First-principles data

crystal	symmetry	case	theory	IP [eV]
Sn$_{3}$S$_{2}$Se$_{4}$	-	neutral Se-on-Sn antisite defect ($\mathrm{Se_{Sn}}$) (next to 4 S and 2 Se) in a sheet, 27-atom cell	DFT-PBEsol	6.04
Ba$_{2}$InPbP	P2$_{1}$/m, no. 11	(010) facet, 9.5 Å film	DFT-r2SCAN	3.24
MgZnS$_{2}$	P3m1, no. 156	(11$\bar{2}$0) facet, 3.9 Å film	DFT-PBEsol	6.51
B8 MgTe	-	(11$\bar{2}$0) facet, 12.5 Å film	revTPSS	5.78
Mg$_{3}$Hf$_{2}$TiN$_{6}$	-	slab cut parallel to the (100) plane, about 13 Å thick (on the ordered crystal's own axes)	MS0	4.03
zinc blende BePo	-	(110) facet, 12.3 Å film	LAK	4.75
CsKPdH$_{2}$	I4mm, no. 107	(110) facet, 6.0 Å film	DFT-PBEsol	2.87
Sr4PbS5	I4/mmm	(100) surface, 4.2 Å film	GAM	4.59
ZnMoN$_{2}$	P6$_{3}$mc, no. 186	(11$\bar{2}$0) facet, 7.2 Å film	HSEsol	4.32
KGdS$_{2}$	R$\bar{3}$m, no. 166	(11$\bar{2}$0) facet, 6.1 Å film	DFT-PBEsol	4.15
InGa$_{4}$N$_{2}$As$_{3}$	R3m, no. 160	(11$\bar{2}$0) facet, 3.7 Å film	DFT-r2SCAN	5.67
K$_{4}$BeP$_{2}$	R$\bar{3}$m, no. 166	(11$\bar{2}$0) facet, 13.8 Å film	WC	2.54
Cs$_{2}$Ni$_{3}$S$_{4}$	Fmmm, no. 69	(110) facet, 10.1 Å film	HISS	3.97
Cd5SSeTe3 (010) surface	Cm	6.7 Å thick	DFT-r2SCAN	5.70
MgBi2O4	C2/m	(010) surface, 8.4 Å film	DFT-HSE06	5.84
In$_{2}$GaP$_{2}$As	Cm, no. 8	(010) facet, 6.1 Å film	DFT-PBEsol	5.12